Computed values

compound & space group & theory & bulk modulus [GPa] \\
\hline
delafossite YCuO2 & R-3m & r²SCAN+U & 126 \\
CsTh2Zr3N6 & P-3m1 & r²SCAN+rVV10 & 154 \\
Sr$_{16}$Co$_{7}$PdMo$_{8}$O$_{48}$ & P1 & r²SCAN+U & 148 \\
La3Mg3HfTaO12 & Fddd & DFT (r2SCAN) & 140 \\
Ba4RhPd3 & P-3m1 & DFT (r2SCAN) & 42 \\
Bi7Mg5Te16 & R3m & r²SCAN+rVV10 & 35 \\
CsNb$_{19}$Sb$_{5}$Te$_{4}$ & P4mm & r²SCAN+rVV10 & 42 \\
HgIn2TiS6 & I41/amd & r²SCAN+rVV10 & 59 \\
CaSmAlGeO$_{6}$ & Pc & DFT (r2SCAN) & 202 \\
Hf$_{9}$Si$_{8}$N$_{16}$ & C2/m & DFT (PBEsol) & 168 \\
GaO(OH) & R3m & r²SCAN+rVV10 & 122 \\
Sr$_{2}$SF$_{2}$ & P$\bar{3}$m1 & r²SCAN+rVV10 & 64 \\
YTiGe & P4/nmm & DFT (PBEsol) & 94 \\
BaCe$_{4}$O$_{6}$ & Cmcm & DFT (r2SCAN) & 101 \\
TiWO$_{5}$ & C2/m & r²SCAN+rVV10 & 93 \\
W$_{3}$Si$_{4}$ & I4/mmm & DFT (r2SCAN) & 248 \\